First-principles data

With rev-vdW-DF2, we obtain for SiH2I adsorbed on Si-terminated IrSi(011) (axes b < a < c) precovered with 2.5 CH2CHCH2 per nm² (1.57 nm² cell) a nearest surface Ir distance from adsorbate Si of 2.31 angstrom, a nearest surface Ir distance from adsorbate H of 1.70 angstrom, a longest Si-H bond length in the adsorbate of 1.81 angstrom and a Si–I bond distance in the adsorbate of 2.52 angstrom.